Computed values

At the PBEsol level, Mo₄Pd₄AgAu₃ [C2, No. 5] shows an average Mo-site bond length (12 nearest neighbors) of 2.784 Å.